DFT results

According to BEEF-vdW on rescaled rev-vdW-DF2 geometries, Ta_Al in IrAl(110) (Al/Ir-terminated, site depth 4.4 Å) (remark: the same calculation in rev-vdW-DF2 missed its lab check on pure metals) has an E_sub (Ta replacing Al, solid Ta and Al as references) of 1.33 eV.